First-principles data

compound, symmetry, theory, remark, result
Pb2SnZnSe4, "Pm, no. 6", DFT-PBEsol, -, hole effective mass (harmonic mean over directions) 0.432 m_e
RbAgSc2S4, "P-6m2, no. 187", DFT-PBEsol, doubtful: two programs disagree under PBEsol, hole effective mass (harmonic mean over directions) 1.367 m_e
Ca2ScNbO6, "Fm-3m, no. 225", DFT-PBEsol, doubtful, hole effective mass (harmonic mean over directions) 1.259 m_e
Cs2TeCl4IBr, I4mm, PBEsol+D3, -, hole effective mass (harmonic mean over directions) 1.770 m_e; max. Γ phonon freq. (computed cell) 262.0 1/cm; enthalpy of mixing ΔH_mix from the I4/mmm end members Cs2TeCl4Br2 and Cs2TeCl4I2 4.620 meV/atom
ordered Bi2Se0.5S1.5Te, "Pm, no. 6", DFT (LDA), -, hole effective mass (harmonic mean over directions) 0.794 m_e
ordered Sc0.25In0.5Al0.25N, "Cmmm, no. 65", DFT-PBEsol, doubtful: two programs disagree under PBEsol, hole effective mass (harmonic mean over directions) 0.591 m_e
MgAg2SiS4, "I-4, no. 82", DFT-r2SCAN, -, hole effective mass (harmonic mean over directions) 1.113 m_e
Zn2HfTiO6, R3, DFT-PBEsol, -, hole effective mass (harmonic mean over directions) 2.164 m_e; modulus of rigidity (Hill average) 77.63 GPa; Young's modulus E in the Hill approximation 206.0 GPa; single-crystal elastic constant C11 325.4 GPa; single-crystal elastic constant C12 165.6 GPa
BeLiAgGeS4, "I-4, no. 82", DFT-PBEsol, doubtful, hole effective mass (harmonic mean over directions) 0.855 m_e
ordered Cd0.75Mg0.25S0.25Te0.75, "P3m1, no. 156", DFT-PBEsol, -, hole effective mass (harmonic mean over directions) 0.221 m_e; modulus of rigidity (Hill average) 13.01 GPa; Young's modulus E in the Hill approximation 35.42 GPa; single-crystal elastic constant C11 60.81 GPa; single-crystal elastic constant C12 34.93 GPa
Rb2Li2PtO4, "C2/m, no. 12", mBEEF, doubtful: the cell isn't fully relaxed, hole effective mass (harmonic mean over directions) 3.110 m_e
ordered Cs0.5K0.5MgSb, "P4mm, no. 99", DFT (LDA), -, hole effective mass (harmonic mean over directions) 0.453 m_e
Fr2HfF6, P-3m1, DFT-PBEsol, doubtful: two programs disagree under PBEsol, hole effective mass (harmonic mean over directions) 4.134 m_e
Cs2SnHgCl6, "R-3, no. 148", TASK, -, hole effective mass (harmonic mean over directions) 0.521 m_e
Gd5ScTeO12, "P1, no. 1", HISS, doubtful, hole effective mass (harmonic mean over directions) 2.029 m_e
ordered Mo0.5W0.5SeTe, "P-6m2, no. 187", rVV10, doubtful, hole effective mass (harmonic mean over directions) 0.997 m_e